formula & space group & system & theory & remark & formation enthalpy [eV] \\
\hline
In$_2$AlN$_3$ & P3m1 & neutral nitrogen vacancy (site 2 of 6), relative to the pure elements, supercell of 48 atoms & PET-MAD-S 1.6+D3(BJ) (machine-learned potential) & - & 3.26 \\
V2Si3C5 & P3m1 & neutral C-on-Si antisite (site 2 of 3), 40-atom cell, from the pure elements & DFT (PBE) & - & 3.68 \\
InGa$_2$Al$_3$P$_6$ & Cm & neutral indium-on-gallium antisite (site 2 of 2), relative to the pure elements, supercell of 36 atoms & PBE+D3 & doubtful: it includes the strain energy of another functional's geometry & 0.65 \\
ordered Ga$_{0.5}$Al$_{0.5}$As & Cm & neutral arsenic-on-aluminum antisite (site 1 of 2), in-plane biaxial strain of -0.8%, (100) orientation (parent hexagonal {0001}), 32-atom simulation cell, elemental phases as reference & PET-OMat-S+D3(BJ) (machine-learned potential) & - & 2.16 \\